Formula  Symmetry  System  Theory  Typical distance from W to the nearest W [Å]  Typical distance from W to the nearest Ni [Å]  Typical distance from W to the nearest Si [Å]  Typical distance from Ni to the nearest Ni [Å]  Typical distance from Ni to the nearest Si [Å]  Typical distance from Si to the nearest Si [Å]
NiSi2  Fm-3m, no. 225  randomly distributed substitutional W on Ni sites, 2.9 per 100 lattice sites, or 9% of the Ni sites  DFT-PBEsol  3.40  3.85  2.43  3.72  2.31  2.62